First-principles data

PdCa3O4 (space group C2/m)
functional: r2SCAN+rVV10
density: 4.58 g/cm³
energy above competing phases: 94 meV/atom
cohesive energy: 5.37 eV/atom

TaSiAs (space group P4/nmm)
functional: optB86b-vdW
density: 9.75 g/cm³
states at Fermi level: 0.26 per eV per atom

BiAgSeS (space group Pmn2_1)
functional: r2SCAN+D4
density: 7.48 g/cm³

Ni2Si (space group Fm-3m)
functional: r2SCAN
density: 6.63 g/cm³
energy above competing phases: 148 meV/atom
cohesive energy: 5.04 eV/atom
states at Fermi level: 0.81 per eV per atom
experiment: Ni2Si (Pnma): density 7.4 g/cm³ (300 K)

LiRuZnSb (space group F-43m)
functional: r2SCAN+rVV10
density: 8.04 g/cm³
cohesive energy: 3.11 eV/atom
states at Fermi level: 0.628 per eV per atom

ZnTc2Zr3 (space group P-3m1)
functional: PBE
density: 8.21 g/cm³
energy above competing phases: -35 meV/atom
cohesive energy: 5.96 eV/atom
states at Fermi level: 0.48 per eV per atom

ZnCdSe2 (space group R3m)
functional: optB86b-vdW
density: 5.39 g/cm³
energy above competing phases: 23 meV/atom

BiSnNi3S2 (space group R-3m)
functional: r2SCAN
density: 7.88 g/cm³
energy above competing phases: 36 meV/atom
cohesive energy: 3.95 eV/atom
states at Fermi level: 0.27 per eV per atom

ZrCs2SeCl4 (space group P4/mmm)
functional: r2SCAN
density: 3.28 g/cm³
energy above competing phases: 24 meV/atom
cohesive energy: 3.99 eV/atom

Ta3Ni5P4 (space group Pm)
functional: r2SCAN
density: 10.73 g/cm³
energy above competing phases: 27 meV/atom
cohesive energy: 5.77 eV/atom
states at Fermi level: 0.55 per eV per atom

BeNaBN2 (space group Fmmm)
functional: r2SCAN
density: 2.32 g/cm³
energy above competing phases: 3 meV/atom
cohesive energy: 5.16 eV/atom

K3Lu(BO3)2 (space group Pnma)
functional: r2SCAN
density: 4.04 g/cm³
energy above competing phases: 13 meV/atom
cohesive energy: 5.70 eV/atom